DFT results

Compound, System, Functional, Remark, Result
non-crystalline In–Ga–Zn oxide with [In]:[Ga]:[Zn] = 1:3:6, "Ga atom (bonded to 4 O; 3.50 Å from the defect) at an O vacancy (charge +2; the missing O was bonded to 1 Ga and 3 Zn; nearest metals Zn at 2.0 Å, Zn at 2.1 Å, Zn at 2.1 Å, Ga at 2.5 Å and Zn at 3.2 Å)", LAK on r²SCAN geometries, such values missed their lab check; a learned potential made the glass, quadrupole coupling C_Q of ⁷¹Ga 13.3 MHz
Te on Si's site near the interface of pseudomorphic Si0.75Ge0.25 on Si(001), "2.1 Å from the interface 1 plane, in Si₀.₇₅Ge₀.₂₅, coordinated to 4 Si", TASK, one site in one model; includes a wider rearrangement of the stack; the same calculation in HSE06 missed its lab check, transition level above valence band of Si0.75Ge0.25 (+2/+1) 0.36 eV; transition level above valence band of Si0.75Ge0.25 (+1/0) 0.64 eV